Simulation summary

According to PBEsol on r2SCAN+rVV10 geometries, a free-standing (010) slab of monoclinic (P21/c) HfO2 with 6 cation layers (both surfaces substituted, each with 1 × (3 O → 2 N) per 26 Å²) (remark: not checked against measurements) has a surface energy (mean of both faces, relative to the crystal and free NH3 and H2O at 0 K) of 4.87 J/m², an energy with respect to the bulk monoclinic (P21/c) phase and isolated NH3 and H2O molecules at 0 K of 1334.2 meV per cation, a substitution energy relative to the bare film per 3 O replaced with 2 N, with NH3 as reactant and H2O as product (negative if favourable) of 5.574 eV and an absolute electrostatic potential energy difference between the vacuum regions on either side of the slab of 0.00 eV. According to r2SCAN meta-GGA, a metal–insulator–metal stack of a-SiO2 between Mo(110) electrodes, with 1.8 more O atoms per nm² (interface no. 1) (remark: one small model of the interface; the same calculation in HSE06 failed its lab check) has an n-type Schottky barrier height (metal Fermi level to oxide CBM) of 2.70 eV. According to HSE06 on r2SCAN+rVV10 geometries, a 5-layer stack of BN in Ab Ca Ab Bc Ca stacking (sites lettered from the bottom, anions in capitals) (remark: not checked against measurements) has a valence band edge Ev relative to the upper vacuum level (at fractional position 0.95 along the line from Γ to K) of -6.318 eV, a VBM weight on layer 1 from the bottom of 16 %, a VBM weight on layer 2 from the bottom of 76 %, a VBM weight on layer 3 from the bottom of 8 %, a VBM weight on layer 4 from the bottom of 0.00 % and a VBM weight on layer 5 from the bottom of 0.00 %. According to one-shot HSE06 on r2SCAN+rVV10 orbitals and geometries, a free-standing (001) slab of polar orthorhombic (Pca21) Hf0.5Zr0.5O2 with 5 cation layers (bulk P ∥ c, alternating Hf/Zr planes, unpassivated, faces labeled by P as cut) (remark: not checked against measurements; the film left that phase as it relaxed, and what it became depends on the search) has a surface excess energy per unit area relative to the parent crystal, averaged over both sides of 1.430 J/m² and an E_rel (reference: bulk monoclinic P21/c) of 538.9 meV per cation. At the r2SCAN+rVV10//rev-vdW-DF2 level, adsorbed SiCl3I on the Ru/Si-terminated (110) surface of CsCl-type RuSi (remark: the same calculation in rev-vdW-DF2 missed its lab check) shows an adsorption energy E_ads (negative = bound) of -0.84 eV and an energy of formation from HCl(g), SiH4(g), HI(g) and H2(g) of -3.98 eV. According to RPBE//r2SCAN+rVV10, the reaction HF(g) → HF(surface, split or whole) on HF-adsorbed GaN(10-10) (surface density 1.0 HF nm⁻², no preadsorbed species) (in-plane supercell area: 0.99 nm2) (remark: not checked against measurements) has a mean reaction energy between zero coverage and this coverage of -2.26 eV. According to rev-vdW-DF2, the reaction Ru(C6H6)(chd)* → Ru(cyclo[CH2CHCHCHCHCH])(C6H6)* + H* on Ru(0001) precovered with 5.0 O per nm² (1.59 nm² cell, chd: 1,3-cyclohexadiene) (remark: this method missed its lab check on clean surfaces' barriers) has an activation energy (Ea) relative to the adsorbed reactant state of 1.37 eV and a transition-state energy relative to that on the clean surface, both referenced to the gas phase of 0.25 eV. According to PBEsol at r2SCAN's lattice, O-site C in quartz (silica) in P3221 (defect charge -1, C1 point symmetry) has an average C–Si bond length over 2 bonds to the defect C of 1.759 Å. According to scalar-relativistic CCSD(T), a single gas-phase pair of neutral He and Sb atoms (lowest-energy state found, with respect to the isolated atoms) (remark: not checked against measurements) has an interatomic potential at 2.4 Å of 0.479 eV, an interatomic potential at 2.6 Å of 0.267 eV, an interatomic potential at 2.8 Å of 0.145 eV, an interatomic potential at 3 Å of 0.076 eV and an interatomic potential at 3.25 Å of 0.032 eV. At the r2SCAN+rVV10 level, a free-standing (101) slab of polar orthorhombic (Pca21) ZrO2 with 4 cation layers (polar c axis, F⁻ adsorption on the positive face and F-for-O substitution on the negative face, 1 of each per 37 Å² surface cell) (remark: not checked against measurements; the k-mesh can miss a band edge) shows a depth of the bulk conduction band minimum below the vacuum level of the positive polar face of 2.78 eV and a bulk-referenced electron affinity (negative polarization face) of 3.47 eV. At the PBEsol on HSE06 geometries level, interstitial N in 4H-silicon carbide in P63mc (polytype 4H, defect charge +2, total spin 1/2, point group close to Cs) shows a spin population summed over all C atoms of 0.42 electrons, a spin population summed over all N atoms of 0.39 electrons and a spin population summed over all Si atoms of 0.19 electrons. At the PBE0-D3(BJ)//ωB97X-D3(BJ) level, the gas-phase dissociative ionization e⁻ + SeMe(vinyl) → SeMe + C2H3⁺ + 2 e⁻ (remark: not checked against measurements) shows a thermochemical threshold Eth(0 K) of 11.81 eV. At the r2SCAN+rVV10//rev-vdW-DF2 level, the surface step CH2CHC* + O* → CH2CC* + OH* on the (211) face of iridium (remark: not checked against measurements) shows a reaction energy relative to isolated adsorbed species, without coadsorbate interactions of -0.18 eV. At the r2SCAN meta-GGA level, a Zn atom (neighbours O at 1.91 and 1.91 Å; nearest metal Zn at 2.61 Å; 2.23 Å from the defect) with the most spin in its sphere at an O vacancy holding one H (charge 0; as H on metal; the missing O was bonded to 4 Zn; nearest metals Zn at 1.7 Å, Zn at 2.1 Å, Zn at 2.2 Å, Zn at 2.7 Å and Ga at 3.2 Å) in a-GaZnO (Ga:Zn = 1:5) (remark: not checked against measurements; a learned potential made the glass; it may ionize in a larger cell; the isotropic part lacks core polarization; this form is never the stable one in HSE06) shows an isotropic HFCC of ⁶⁷Zn of 502 MHz, a principal ⁶⁷Zn hyperfine coupling constant of smallest magnitude of 493 MHz, a zinc-67 principal hyperfine parameter A of intermediate magnitude of 496 MHz and a largest-magnitude principal component of the zinc-67 hyperfine interaction of 516 MHz. According to HSE06 hybrid DFT, interstitial C near the interface of SiO2 on the polar faces of 4H-SiC (0.6 Å into the amorphous SiO2 from interface 2, the C face, (000-1), of 4H-SiC against SiO2, bonded to 1 C + 2 O at charge +2, bonded to 1 C + 1 H + 1 O + 1 Si at charge -2) (remark: one site in one model; includes a wider rearrangement of the stack; this method missed its lab check; includes rebonding) has a mass-weighted distortion ΔQ (+2/0) of 10.7 amu^½ Å. At the B2GP-PLYP-D3(BJ)//ωB97X-D3(BJ) level, the gas-phase ion-pair formation e⁻ + SiCpCl → SiCl⁺ + Cp⁻ + e⁻ (remark: not checked against measurements) shows a thermochemical threshold Eth(0 K) of 8.66 eV. At the LAK on r2SCAN geometries level, an O atom (bonded to 2 Ga and 2 Zn; 3.43 Å from the defect) at interstitial H (charge -1; as H on metal; nearest metals Ga at 1.6 Å, Zn at 1.7 Å, Ga at 2.5 Å, Ga at 3.0 Å and In at 3.0 Å) in amorphous In-Ga-Zn-O (In:Ga:Zn = 2:3:1) (remark: such values missed their lab check; a learned potential made the glass; usually not the lowest form at this charge; includes a lasting rearrangement of the glass) shows a ¹⁷O quadrupolar coupling constant C_Q of -1.88 MHz. At the r2SCAN meta-GGA level, a Zn atom (bonded to 4 O; 3.74 Å from the defect) at interstitial H (charge -1; as a hydroxyl; nearest metals In at 2.4 Å, In at 2.5 Å, Ga at 2.9 Å, Ga at 2.9 Å and In at 3.1 Å) in amorphous In-Ga-Zn-O (In:Ga:Zn = 4:2:3) (remark: not checked against measurements; a learned potential made the glass; it may ionize in a larger cell; metals trap two of the electrons, and in HSE06 such forms are almost never as stable as charge +1; includes a lasting rearrangement of the glass; without the cell's charged background, about 0.2 eV higher per unit of positive charge; with the core hole its sign may differ) shows an initial-state Zn 1s core-level shift (CLS) from the mean Zn binding energy in the defect-free film of 0.10 eV and an initial-state zinc 1s core-electron binding energy minus that of the same atom without the defect of -0.10 eV. At the PBE0-D3(BJ)//ωB97X-D3(BJ) level, SiCl(CH3)3 + Zn(C2H5)2 → Si(CH2CH3)(CH3)3 + Zn(C2H5)Cl (gas-phase ligand exchange) (remark: not checked against measurements) shows a reaction enthalpy ΔHr (298 K) of -55.4 kJ/mol. According to ωB97M-V//ωB97X-D3(BJ), the gas-phase dissociation AlMe2(vinyl)⁺ → AlMe(vinyl)⁺ + CH3 (remark: not checked against measurements) has a 0 K dissociation energy of 0.88 eV. At the rev-vdW-DF2 level, the reaction Mo((CH3)3CN)2(N(CH3)2)2* → Mo((CH3)3CN)2(CH3NCH2)(N(CH3)2)* + H* on Si-terminated hexagonal MoSi2(10-11) (remark: this method puts whole depositions too far uphill) shows a reaction energy relative to isolated adsorbed species, without coadsorbate interactions of -0.60 eV. At the PBE0-D3(BJ)/SMD//B3LYP-D4 with no outer waters level, the aqueous conversion of [Cu(N2H4)(H2O)2]⁺ (T-shaped, singlet, ligand bound by 1 amine N) to [Cu(N2H4)(H2O)]⁺ (linear, singlet, ligand bound by 1 amine N) (balanced by liquid water; ligand, in any protonation state: hydrazine) (remark: not checked against measurements) shows a standard Gibbs energy change (ΔG°, 25 °C) of -5.3 kJ/mol. At the scalar-relativistic r2SCAN level, a single gas-phase pair of neutral Nb and Ag atoms (most stable electronic state found) shows an energy of the HOMO with the atoms 0.3 Å apart of -5.08 eV, an energy of the HOMO with the atoms 0.35 Å apart of -3.16 eV, an energy of the HOMO with the atoms 0.4 Å apart of -4.19 eV, an energy of the HOMO with the atoms 0.45 Å apart of -3.42 eV, an energy of the HOMO with the atoms 0.5 Å apart of -4.21 eV and an energy of the HOMO with the atoms 0.6 Å apart of -4.03 eV. At the transition-state theory on RPBE with r2SCAN+rVV10's prefactor level, a single Co adatom on the Ta(110) surface whose outermost layer is one-quarter In (remark: not checked against measurements; functionals disagree on its spin; the added element's arrangement is assumed; the prefactor is assumed, and may be tenfold off) shows a site-exchange rate per path with a top-layer atom, 25 °C of 0.72 s⁻¹, a site-exchange rate per path with a top-layer atom, 100 °C of 260 s⁻¹, a site-exchange rate per path with a top-layer atom, 250 °C of 210000 s⁻¹ and a site-exchange rate per path with a top-layer atom, 400 °C of 8.6e+06 s⁻¹. According to HSE06 hybrid DFT, an O vacancy defect paired with interstitial H in β-gallium oxide (3-fold Ga-coordinated O site, mean distance 1.91 Å, total magnetic moment 1 μB for q = +2 and 0 μB for q = +1, metastable configuration for q = +1) (remark: one charge is never the lowest (negative U); the pair isn't bound at some charges; the host also self-traps holes; such energies were too low in their lab check) has a vertical photoluminescence energy for hole capture at charge +1 of 0.86 eV and a vertical photoionisation energy for hole release from charge state +2 of 3.40 eV. At the PBEsol ΔSCF on r2SCAN+rVV10 geometries level, a Br atom (bonded to Ti, and to Ru of the surface; one of 4 alike) of intact adsorbed TiBr4 on bare RuAl(110) (coverage 1.00 per nm²) (remark: its lab check passed, but had no case like this; partly dissociated, with a bond stretched by over 18%; at best metastable, as a reacted form is lower) shows a BE(Br 3d5/2) relative to the Fermi edge with single-line experimental calibration of 68.96 eV. According to PBEsol + Landauer transport, the asymmetric 40.5° grain boundary (5 -14 3)/(-5 -13 6) (Σ23) in CsCl-type RhAl (remark: the same calculation in r2SCAN missed its lab check on pure metals' clean boundaries; a form of nearly equal energy has another resistance; may not be converged) has a resistance–area product (RA) of 3.44 fΩ m², a ⟨R⟩ for electrons impinging from the (5 -14 3) grain of 61.2 %, a ⟨R⟩ for electrons impinging from the (-5 -13 6) grain of 60.0 % and a specific Landauer conductance (per unit area) of 0.1761 ×10¹⁵ S/m². According to RPBE, cubic CaF2 (calcium fluoride) in Fm-3m (fluorite structure, uniaxial tension along [100], all other stress components relaxed) (remark: the same calculation in r2SCAN missed its lab check; in r2SCAN an instability sets in before the peak) has an ideal strength in tension (first peak of the true stress vs. strain curve) of 32.0 GPa. According to harmonic transition-state theory on r2SCAN+rVV10//rev-vdW-DF2, the reaction Co(acac)3* → Co(CH3C(O)CHC(CH2)O)(acac)2* + H* on Co/Si-terminated CoSi(100) (acac: acetylacetonate) (remark: the same calculation in rev-vdW-DF2 missed its lab check on barriers; the slab's lower magnetic state isn't used) has a log10 k_fwd (s⁻¹) at 200 °C of 5.5, a log10 k_fwd (s⁻¹) at 300 °C of 6.6, a log10 k_fwd (s⁻¹) at 400 °C of 7.4, a log10 of the reverse rate constant in s⁻¹ at 300 °C, per site at unit coverages of -2.1 and a log10 of the reaction probability per incident gas molecule at 300 °C of 0.0. According to LAK on r2SCAN geometries, a Zn atom (neighbours O at 1.95, 2.00, 2.05 and 2.29 Å; nearest metal Ga at 2.75 Å; 1.85 Å from the defect) at an O vacancy (charge +1; the missing O was bonded to 1 Ga and 3 Zn; nearest metals Ga at 1.8 Å, Zn at 1.9 Å, Zn at 2.1 Å, Zn at 2.6 Å and Ga at 3.1 Å) in amorphous In-Ga-Zn oxide (In:Ga:Zn = 1:3:6) (remark: not checked against measurements; a learned potential made the glass; the isotropic part lacks core polarization; this form is never the stable one in HSE06) has an isotropic HFCC of ⁶⁷Zn of 226 MHz, a principal ⁶⁷Zn hyperfine coupling constant of smallest magnitude of 216 MHz, a zinc-67 principal hyperfine parameter A of intermediate magnitude of 219 MHz and a largest-magnitude principal component of the zinc-67 hyperfine interaction of 243 MHz. According to transition-state theory on r2SCAN+rVV10, the reaction OH* + triazole → C2H2N3* + H2O (triazole = 1,2,4-triazole) on amorphous Al2O3 with 7.2 OH per nm² (1.11 nm² cell, gas at 10 Pa) (remark: this method missed its lab check on sticking probabilities; a lower path may exist; includes a surface proton's move; one patch of a glass that a learned potential made; other bonds change too; the slab has a lower form) has an Arrhenius activation energy at 250 °C, relative to the adsorbed state of 1.07 eV, a log10 A (s⁻¹), reaction from the adsorbed state, 250 °C of 12.1 and a log10 of the first-order rate constant for reaction of the adsorbed species, in s⁻¹, at 250 °C of 1.8. According to r2SCAN meta-GGA, interstitial Ga in bixbyite yttrium oxide (in the lowest-lying minimum on its diffusion path) (remark: a rival form or path lies close; not checked against measurements) has a relaxation volume for q = +1, EF at the VBM of 10.7 Å^3 and a relaxation volume (charge state +1, electron reservoir at the CBM) of 15.0 Å^3.